[r²SCAN] NaBaCdAs (P4/nmm, tetragonal): density of states within about 0.2 eV of the Fermi level = 0.484 states/eV per atom, elastic constant C11 = 29.61 GPa, elastic constant C12 = 30.22 GPa, elastic constant C13 = 16.61 GPa, elastic constant C33 = 31.06 GPa, elastic constant C44 = 6.44 GPa
[GGA-PBEsol] MnPt₂Pd₈ (C2/m, monoclinic), ferromagnetic configuration: longitudinal speed of sound in a polycrystal = 4.721 km/s, transverse speed of sound in a polycrystal = 2.245 km/s, elastic Debye temperature = 308.1 K
[LDA] SnGeSeTe (Pm), +1.5% biaxial strain in the (001) plane: energy relative to the unstrained cell = 2.715 meV/atom, mean in-plane stress, positive in tension = 1.089 GPa
[GGA-PBEsol] Pb2SiGe2 (Cm): formation energy = 0.27 eV/atom
[GGA-PBEsol] wurtzite AlN (P6₃mc, hexagonal): theoretical band gap = 4.06 eV [lab value: band gap = 6.1 eV]
[BEEF-vdW] Pt₂Ni₃ (Immm, orthorhombic): density of states within about 0.2 eV of the Fermi level = 1.370 states/eV per atom, spin polarisation near the Fermi level = -65.14 %, largest spin moment on one atom = 0.694 μB
[r²SCAN] Sn3GeTe4 (Fmmm): volume = 30.9 Å³/atom
[optPBE-vdW] Rh₂Al₃ (P3̄m1, trigonal) (remark: doubtful: it includes the strain energy of another functional's geometry): formation energy = -0.83 eV/atom
[WC] CoPd4 (I4/m), no spin: density of states within about 0.4 eV of the Fermi level = 2.019 states/eV per atom
[GGA-PBEsol] Mn₃Cu (Pmmn, orthorhombic), uniaxial strain ε = -2.25% along [001] (remark: doubtful): longest distance from Mn to its first shell of neighbours = 2.525 Å, mean transverse strain = 0.783 %
[CHGNet 0.3.0 (machine-learned potential)] CdAg₃ (P6₃/mmc, hexagonal), +1.5% (0001) biaxial strain, out-of-plane dimension fixed: energy relative to the unstrained cell = 3.371 meV/atom, mean in-plane stress, positive in tension = 1.870 GPa
[GGA-PBEsol] Cu4AlInS6 (Cm), -1% uniaxial strain along [001]: theoretical band gap = 0.00 eV
[HSE] TiV2W (Immm), -2% biaxial strain in the (100) plane: density of states within about 0.2 eV of the Fermi level = 0.968 states/eV per atom, mean Fermi velocity = 3.896 10⁵ m/s, energy relative to the unstrained cell = 11.18 meV/atom, mean in-plane stress, positive in tension = -6.325 GPa
[r²SCAN] Ag2MnSeO6 (R3), spins up-up-down: magnetic moment = 0.10 μB/atom
[r²SCAN] Co2Sn3 (C2/m): density of states within about 0.4 eV of the Fermi level = 0.601 states/eV per atom, energy relative to the P63/mmc structure = 102.3 meV/atom
[GGA-PBEsol] Cs2PbGe2Te4 (C2/m): theoretical smallest direct gap = 0.782 eV